Calculated properties

crystal; symmetry; case; theory; remark; result
H₂ molecule at an interstitial site in amorphous InGaZnO with an In:Ga:Zn ratio of 5:1:3; -; averaged over sites bordering voids, Fermi level at the bottom of the conduction band, H₂ gas as reference; HSE; "a learned potential made the glass; not checked against measurements"; E_f(intact H₂, q = 0) 0.32 eV
amorphous InGaZnO4; -; "Ga atom (bonded to 4 O; 3.52 Å from the defect) at an O vacancy holding two H (charge 0; as one H on metal and a hydroxyl; the missing O was bonded to 3 In; nearest metals In at 2.0 Å, In at 2.1 Å, In at 2.3 Å, Zn at 3.0 Å and Zn at 3.2 Å)"; HSE06 on r²SCAN geometries; "such values missed their lab check; a learned potential made the glass; it may ionize in a larger cell; includes a lasting rearrangement of the glass"; ⁷¹Ga quadrupole coupling constant (C_Q) 27.2 MHz
Ir (iridium); Fm-3m; free-standing (110) slab, 0.95 nm thick,, number of atomic layers N = 7; PBEsol on rescaled r²SCAN geometries; not checked against measurements; "energy ΔE above the bulk crystalline phase (T = 0 K) 0.621 eV atom⁻¹; energy relative to bulk, normalised to the nominal surface area (T = 0 K) 3.35 J/m2"
an N vacancy near the interface of SiO2 on Si3N4; -; 3.1 Å into the amorphous Si3N4 from interface 1, at a site bonded to 3 Si; HISS; "one site in one model; the glass itself may hold the carrier; not converged with the cell's size; the same calculation in HSE06 missed its lab check"; (-3/-4) charge transition level above the a-Si₃N₄ VBM 4.65 eV
an isolated pair of neutral Sc and Os atoms; -; lowest electronic state found, head-on collision, by centre-of-mass energy; scalar-relativistic ωB97M-V; not checked against measurements; "closest-approach distance at 300 eV 0.842 Å; closest-approach distance at 1000 eV 0.624 Å; closest-approach distance at 3000 eV 0.4449 Å"
adsorbate-free Rh(111); -; Cl atom (bonded to 3 Rh of the surface) of reacted SiMe2Cl2 (split into C2H6ClSi (on Rh) and Cl (on Rh)), 1.01 nm⁻² coverage; r²SCAN ΔSCF on r²SCAN+rVV10 geometries; "not checked against measurements; other products may be lower"; "core-level Cl 2p3/2 binding-energy shift (relative to Cl bonded to Si in gaseous SiMe2Cl2, after adding the adsorbate-free surface's work function) -2.04 eV; initial-state part of the Cl 2p3/2 shift (relative to Cl bonded to Si in gaseous SiMe2Cl2, after adding the adsorbate-free surface's work function) 1.51 eV; final-state (screening) part of the Cl 2p3/2 shift (relative to Cl bonded to Si in gaseous SiMe2Cl2, after adding the adsorbate-free surface's work function) -3.55 eV"
zinc-blende gallium phosphide; -; hydrogen in an interstitial position, charge state +1; GGA-PBEsol; rough, as an atom is too loosely held to be harmonic; "H–P stretching force constant for the nearest P atom 16.3 eV/Å²; H–Ga stretching force constant for the nearest Ga atom 1.1 eV/Å²; bond-stretching force constant between hydrogen and each of its 2nd to 4th closest gallium atoms 0.2 eV/Å²; bond-stretching force constant between hydrogen and each of its 2nd to 4th closest phosphorus atoms 0.4 eV/Å²"
amorphous Ta₂O₅ with 4.7 OH/nm²; -; reaction O-H* + MoO2Cl2 → O-MoO2Cl* + HCl, 1.27 nm² periodic slab, gas held at 10 Pa; transition-state theory on r²SCAN+rVV10; "this method missed its lab check on sticking probabilities; a higher saddle may lie on the way; a lower path may exist; a proton moves first, over the path's highest saddle; includes a surface proton's move; one patch of a glass that a learned potential made; other bonds change too; the slab has a lower form; with estimated vibrations"; "log10 of the net rate per site in s⁻¹ at 150 °C, for this reaction in the absence of competing ones 4.3; log10 of the net rate per site in s⁻¹ at 250 °C, for this reaction in the absence of competing ones 4.2; log10 of the net rate per site in s⁻¹ at 350 °C, for this reaction in the absence of competing ones 4.2; log10 of the net rate per site in s⁻¹ at 450 °C, for this reaction in the absence of competing ones 4.1"
one Bi atom on free-standing monolayer h-BN with a single B vacancy whose 3 rim atoms are replaced by O; -; at the highest point of the minimum-energy path through the sheet; r²SCAN+rVV10; -; energy cost of deforming the sheet 8.17 eV
amorphous phase of In-Ga-Zn-O with 1:4:1 cation stoichiometry; -; "Ga atom (bonded to 4 O; to 5 O without the defect; 2.37 Å from the defect) at an O vacancy holding two H (charge +2; as one H on metal and a hydroxyl; the missing O was bonded to 3 Ga; nearest metals Ga at 1.8 Å, Ga at 2.4 Å, Ga at 2.8 Å, Ga at 2.9 Å and Ga at 3.1 Å)"; r²SCAN; "not checked against measurements; a learned potential made the glass; without the cell's charged background, about 0.2 eV higher per unit of positive charge; with the core hole its sign may differ"; "initial-state Ga 1s core-level binding energy shift relative to the Ga average in the defect-free film 0.37 eV; Ga 1s BE shift (initial state only, same atom, defective minus pristine) 0.33 eV"
β-Si3N4(0001) with 6.0 NH2 and 6.0 NH per nm²; -; "band of the twist of NH2 bonded to Mo and Si (mixed with the wag of NH2 bonded to Mo and Si; one mode per cell) at the reacting site after the step Mo(CO)6 → Mo(CO)5* + CO, 1.5 nm² cell"; GGA-PBEsol; "not checked against measurements; the product may have lower forms"; per-cell infrared absorption intensity for light polarized normal to the surface 28 km/mol
rupture of the Si–N linkage upon HF₂⁻ attack on Si(NHSiH₃)(NH₂)₂–NH₂ (a molecular model of silicon nitride) in aqueous media; -; extra explicit waters: 3, etchant: 1 M, mechanism: associative; ωB97M-V/SMD//B3LYP-D4; "this method missed its lab check; the change with temperature is unreliable; ωB97M-V's Si-N barriers are far below those from measured etch rates"; "free energy of activation ΔG_act (80 °C, max. rise from reactants or any prior minimum) 38.2 kJ mol⁻¹; log10 of the Eyring rate constant per bond (s⁻¹) at 80 °C and 1 M etchant 7.2"